Simulation summary

Crystal, Symmetry, Case, Method, Remark, Result
metathesis reaction RhH(CO)₄ + In(CH₃)₃ → Rh(CH₃)(CO)₄ + InH(CH₃)₂ in the gas phase, -, -, ωB97X-D3(BJ), -, "activation entropy at 298 K and 1 bar (from separated reactants, singlet path) -195.9 J/(mol K); zero-point contribution to the activation enthalpy (from separated reactants, singlet path) 0.4 kJ/mol"
solid Al2(NHtBu)2Cl4, -, "molecular crystal, space group P21/c, Z = 2 in the primitive cell, hypothetical structure based on the Ga analogue", PBE0-D4//rev-vdW-DF2, "the same calculation in rev-vdW-DF2 missed its lab check on differences between like compounds; melting and decomposition are ignored; this method overstates metal-organics' vapor pressures, on average over tenfold; a very soft mode may overstate the entropy and pressure", log10 of the vapor pressure in Pa (25 °C) -1.3
a-InGaZnO₄ terminated by OH at an areal density of 6.9 nm⁻², -, "band of the bend of OH bonded to Ga and In (the 2nd highest in wavenumber of 4 such; one mode per cell) at the reacting site before the step O-H* + WF6 → O-WF5* + HF, 1.2 nm² surface cell", DFT (PBEsol), "not checked against measurements; one small patch, and a learned potential made the glass; rough, from few k-points", "infrared intensity (per cell, summed over both in-plane directions) 140 km/mol"
HfZrO4, Pc, "C on O's site next to Y on Zr's site, polar orthorhombic phase, Hf and Zr in alternate (001) planes, charge 0, spin 1/2, on the O site with 2 Hf and 1 Zr at a mean 2.11 Å, about C1 symmetry, nucleus: O with 2 Zr at 2.03 to 2.11 Å and 1 Hf at 2.24 Å, 2.75 Å from the atom with the most spin", r2SCAN on HSE06 geometries, this charge is never the stable one, quadrupole coupling eQVzz/h of ¹⁷O 1.29 MHz; net spin on the atom (in its Voronoi cell) 0.024 electrons
wurtzite GaN, P63mc, "P on N's site next to interstitial N, charge 0, spin 1/2, about Cs symmetry, nucleus: Ga with 4 N at 1.93 to 1.96 Å, 5.07 Å from the atom with the most spin, mean of 2 alike", r2SCAN on HSE06 geometries, the isotropic part lacks core polarization; in a test radical the isotropic part was over 25% off the all-electron value, isotropic ⁶⁹Ga hyperfine coupling a 28.7 MHz; axial ⁶⁹Ga hyperfine coupling b (A∥ = a + 2b) 2.16 MHz
SiH2Cl2 adsorbed on Si-terminated Mo3Si(110) precovered with 17.7 Mo per nm², -, 1.35 nm² cell, rev-vdW-DF2, this method missed its lab check on clean surfaces; an adsorbed state may be short-lived; it may split as it lands, adsorption energy (negative if bound) -1.22 eV
formation of SiH₃SiH₂SiH₂* and H* from Si₃H₈* on the Co/Si-terminated CoSi(100) slab with Cl preadsorbed at an areal density of 8.5 nm⁻², -, supercell area of 1.17 nm², r2SCAN+rVV10//rev-vdW-DF2, "the same calculation in rev-vdW-DF2 missed its lab check on clean surfaces' barriers; the surface itself rearranges; the layer rearranges into a higher form than its reference, and a lower one may exist; the slab's lower magnetic state isn't used; it binds differently on the clean surface; the clean surface's value is doubtful", "energy of the transition state less that on the clean surface, both relative to the gas 4.15 eV"
wurtzite (B4) ZnO with a bare (101̄0) surface, -, "C atom (in C5HF6O2; bonded to 3 F and C; one of 2 alike) of reacted hexafluoroacetylacetone (enol) (split into C5HF6O2 (on Zn) and H (on O)), surface concentration Γ = 0.75 nm⁻²", r2SCAN+rVV10, other products may be lower, shortest bond length C-F 1.33 Å; longest bond length C-F 1.35 Å; bond length C-C 1.54 Å; height above the adsorbate-free surface's top heavy atom 3.1 Å
SiH3N(CH3)2 adsorbed on Si-terminated CoSi2(111) precovered with 5.4 Co per nm², -, 1.12 nm² cell, rev-vdW-DF2, this method missed its lab check on clean surfaces; an adsorbed state may be short-lived; it may split as it lands, adsorption energy (negative if bound) -2.98 eV
rutile stannic oxide, -, "point defect Co_Sn, charge -1, spin 2, about D2h symmetry, nucleus: Sn with 6 O at 2.03 to 2.09 Å, 3.68 Å from the atom with the most spin, mean of 4 alike", PBEsol on HSE06 geometries, the isotropic part lacks core polarization, isotropic ¹¹⁹Sn hyperfine coupling a -11.8 MHz; axial ¹¹⁹Sn hyperfine coupling b (A∥ = a + 2b) -1.20 MHz
IrSi, Pnma, "S trapped at a vacancy of Ir, S next to 4 Si and 1 Ir", r2SCAN meta-GGA, -, shortest S-Si distance 2.19 Å; shortest S-Ir distance 2.35 Å; distance of S from the nearest ideal Ir site (a vacated one) 0.64 Å
amorphous indium zinc oxide with an atomic In:Zn ratio of 1:5, -, "Zn atom (bonded to 4 O; 3.09 Å from the defect) at an O vacancy holding one H (charge +1; as H on metal; the missing O was bonded to 4 Zn; nearest metals Zn at 1.9 Å, Zn at 2.0 Å, Zn at 2.1 Å, Zn at 3.1 Å and Zn at 3.1 Å)", HSE06 on r2SCAN geometries, such values missed their lab check; a learned potential made the glass, quadrupole coupling C_Q of ⁶⁷Zn 31.8 MHz
Al(N(CH3)2)2(iPr-amd) adsorbed on Al/Cu-terminated η2-CuAl(001) (axes b < c < a), -, "iPr-amd: N,N'-diisopropylacetamidinate", rev-vdW-DF2, -, longest C-N bond length within the adsorbate 1.49 Å
zinc-blende gallium(III) arsenide, -, "v_As-Mg_Ga, charge 0, atom: Mg with 3 As at 2.60 to 2.64 Å and 1 Ga at 3.15 Å, part of the defect", r2SCAN ΔSCF, "such values missed their lab check, which had only other elements; one k-point can split like atoms by about 0.3 eV; the frozen core may make Mg's shifts 10 to 20% too large", core-level Mg 2p binding-energy shift (relative to Mg on Ga's site at charge -1) 1.06 eV; initial-state part of the Mg 2p shift (relative to Mg on Ga's site at charge -1) 1.25 eV; final-state (screening) part of the Mg 2p shift (relative to Mg on Ga's site at charge -1) -0.19 eV
amorphous indium zinc oxide with an atomic In:Zn ratio of 5:1, -, "O atom (bonded to 2 In and 2 Zn; 2.59 Å from the defect) at an O vacancy (charge +2; the missing O was bonded to 4 In; nearest metals In at 2.3 Å, In at 2.7 Å, In at 2.7 Å, In at 2.8 Å and In at 3.4 Å)", LAK on r2SCAN geometries, such values missed their lab check; a learned potential made the glass, quadrupole coupling C_Q of ¹⁷O -1.40 MHz
In₂O₃ glass, -, "one H2 molecule, most favorable site in one cell, center to nearest glass atom 2.63 Å before insertion, shortest contact after insertion 2.37 Å for H–O", rev-vdW-DF2 on r2SCAN+rVV10 geometries, "not checked against measurements; a learned potential made the glass; for the intact gas, which may also react with the glass", "solution energy (from the free gas, negative if bound) -0.02 eV"